compound  symmetry  case  theory  remark  result
CuAlTi2O6  R3  +2.4% biaxial strain in the (0001) plane, other dimensions held  MACE-MPA-0 (machine-learned potential)  -  E_strain 17.41 meV atom⁻¹; mean in-plane stress σ_∥ (positive = tensile) 10.88 GPa
AlScY2O6  No. 187  +1% (0001) biaxial strain, out-of-plane dimension fixed  r2SCAN  -  E_strain 3.038 meV atom⁻¹; mean in-plane stress σ_∥ (positive = tensile) 3.747 GPa
Pt3PdSi4  Pm  +2% uniaxial strain along [100]  SevenNet-0 (machine-learned potential)  -  E_strain 1.497 meV atom⁻¹; uniaxial stress (tension positive) 1.533 GPa
CaMg2PBi  No. 156  +3.6% (11-20) biaxial strain, out-of-plane dimension fixed  MACE-MPA-0+D3(BJ) (machine-learned potential)  -  E_strain 20.52 meV atom⁻¹; mean in-plane stress σ_∥ (positive = tensile) 3.379 GPa
ordered InP0.4Sb0.6  No. 44  +2% [010] uniaxial strain  LDA  -  E_strain 2.586 meV atom⁻¹; uniaxial stress (tension positive) 1.369 GPa
ordered CdS0.5Se0.5  No. 160  sheared by +5.4% between the [11-20] and [0001] axes  vdW-DF2  -  E_strain 2.876 meV atom⁻¹; shearing stress 0.580 GPa
Na2KCl3  No. 71  +3% [100] uniaxial strain  PET-OMAD-S (machine-learned potential)  -  E_strain 1.934 meV atom⁻¹; uniaxial stress (tension positive) 0.825 GPa
PtSSe  -  free-standing 2D crystal, biaxially strained in plane by -3%  r2SCAN  -  E_strain 24.95 meV atom⁻¹; average in-plane stress σ_2D (+ tensile, − compressive) -3.640 N/m
ordered Ge0.4Si0.6  No. 166  (11-20) biaxial strain, ε = +4.5%  LDA  -  E_strain 48.16 meV atom⁻¹; mean in-plane stress σ_∥ (positive = tensile) 7.807 GPa
ordered Sc0.5In0.5N  No. 166  (10-10) biaxial strain, ε = +2%  PBEsol  doubtful  E_strain 10.91 meV atom⁻¹
ordered In0.6Al0.4As0.4Sb0.6  No. 44  sheared by +1.5% between the [010] and [100] axes  CHGNet 0.3.0 (machine-learned potential)  -  E_strain 0.062 meV atom⁻¹; shearing stress 0.033 GPa
ordered Ta1.5Nb1.5CN2  No. 6  -1.5% (010) biaxial strain, out-of-plane dimension fixed  PET-OMat-S (machine-learned potential)  -  E_strain 11.79 meV atom⁻¹; mean in-plane stress σ_∥ (positive = tensile) -10.84 GPa